tetragonal CuGa2AsS2 [I-4m2] was studied in TASK, where its calculated min. direct gap minus Eg (TASK mGGA) equals 0.00 eV.
Within TASK, Cs4PaO5 [I4] is found to have a calculated min. direct gap minus Eg (TASK mGGA) of 0.07 eV.
tetragonal MgCdZn2S4 [I-4] was studied in TASK, where its calculated min. direct gap minus Eg (TASK mGGA) equals 0.00 eV.
trigonal samarium oxysulfide [P-3m1] was studied in TASK (remark: 4f levels left out), where its calculated min. direct gap minus Eg (TASK mGGA) equals 0.68 eV.
Within TASK, trigonal InSnO3 [P-31m] is found to have a calculated min. direct gap minus Eg (TASK mGGA) of 0.13 eV.
cubic lanthanum stannate [Fd-3m] was studied in TASK, where its calculated min. direct gap minus Eg (TASK mGGA) equals 0.00 eV.
Within TASK, tetragonal CuZn2AlSe4 [I-42m] is found to have a calculated min. direct gap minus Eg (TASK mGGA) of 0.00 eV.
trigonal SrSnTeO6 [P312] was studied in TASK, where its calculated min. direct gap minus Eg (TASK mGGA) equals 0.16 eV.
Within TASK, trigonal Cd3Te2S [P3m1] is found to have a calculated min. direct gap minus Eg (TASK mGGA) of 0.00 eV.
trigonal MgZn4Te5 [P3m1] was studied in TASK, where its calculated min. direct gap minus Eg (TASK mGGA) equals 0.00 eV.
CsCu3O2 [P-3m1] was studied in TASK, where its calculated min. direct gap minus Eg (TASK mGGA) equals 0.05 eV.
wurtzite-stannite copper zinc silicon selenide was studied in TASK, where its calculated min. direct gap minus Eg (TASK mGGA) equals 0.00 eV.
Within TASK, triclinic Na3LiWO5 [P-1] is found to have a calculated min. direct gap minus Eg (TASK mGGA) of 0.00 eV.
Within TASK, monoclinic Mg2CdSe3 [Cc] is found to have a calculated min. direct gap minus Eg (TASK mGGA) of 0.00 eV.
Within TASK, monoclinic sodium cerate [C2/c] is found to have a calculated min. direct gap minus Eg (TASK mGGA) of 0.00 eV.
Within TASK, orthorhombic Ca3Ga4O9 [Cmm2] is found to have a calculated min. direct gap minus Eg (TASK mGGA) of 0.00 eV.
orthorhombic InGeAs [Imm2] was studied in TASK, where its calculated min. direct gap minus Eg (TASK mGGA) equals 0.00 eV.
Within TASK, Cs4BaF6 [R-3c] is found to have a calculated min. direct gap minus Eg (TASK mGGA) of 0.00 eV.
orthorhombic Hf2TiO6 [Pbcn] was studied in TASK, where its calculated min. direct gap minus Eg (TASK mGGA) equals 0.01 eV.
Within TASK, fergusonite yttrium niobate [C2/c] is found to have a calculated min. direct gap minus Eg (TASK mGGA) of 0.21 eV.
Within TASK, cubic CdZn3S4 [P-43m] is found to have a calculated min. direct gap minus Eg (TASK mGGA) of 0.00 eV.
rhombohedral ZnInSbSe [R3m] was studied in TASK, where its calculated min. direct gap minus Eg (TASK mGGA) equals 0.00 eV.
tetragonal MgBeSn2P4 [I-4] was studied in TASK, where its calculated min. direct gap minus Eg (TASK mGGA) equals 0.12 eV.
orthorhombic niobium tetraiodide [Cmc2_1] was studied in TASK, where its calculated min. direct gap minus Eg (TASK mGGA) equals 0.01 eV.